r2SCAN+D3(BJ) gives As2SeSCl2 in Pm (remark: doubtful: the cell and its end members may not have kept one structure) an E_mix (ref. AsSCl and AsSeCl, both P21/m) of 2.656 meV/atom. HSE06+D3(BJ) predicts that As4SeS3Cl4 in Cm (remark: doubtful: the cell and its end members may not have kept one structure) has an E_mix (ref. AsSCl and AsSeCl, both P21/m) of -12.22 meV/atom.